We ran r2SCAN on intermetallic ScTa2Fe3 (space group P4/mmm) and found that its net spin moment is 0.00 μB per atom.
We ran r2SCAN+U on the cobalt niobium oxide Co3NbO8 (space group Cc) and found that its net spin moment is 0.00 μB per atom.
We ran r2SCAN+U on CuMn5(PO4)6 (space group P1) and found that its net spin moment is 0.39 μB per atom.
When the manganese zinc carbide Mn2ZnC (space group P6_3/mmc) is calculated with r2SCAN, the net spin moment is 0.00 μB per atom.
We ran r2SCAN on intermetallic MnRh4CuGa2 (space group P4/mmm) and found that its net spin moment is 0.00 μB per atom.
When CrFeZn2 (space group P4mm) is calculated with r2SCAN, the net spin moment is 0.67 μB per atom.
When the magnesium vanadium oxide MgVO3 (space group Pnma) is calculated with r2SCAN+U, the net spin moment is 0.00 μB per atom.
When Hf4FeCo3 (space group I4/mmm) is calculated with r2SCAN, the net spin moment is 0.39 μB per atom.
When intermetallic Rh2FeAl (space group P4/mmm) is calculated with r2SCAN, the net spin moment is 0.00 μB per atom.
We ran r2SCAN+U on the nickel cobalt oxide Ni2Co3O8 (space group P-1) and found that its net spin moment is 0.00 μB per atom.
We ran r2SCAN on intermetallic CoNiCu (space group P4/nmm) and found that its net spin moment is 0.80 μB per atom.
We ran r2SCAN+U on the magnesium chromium oxide MgCrO3 (space group Pnma) and found that its net spin moment is 0.40 μB per atom.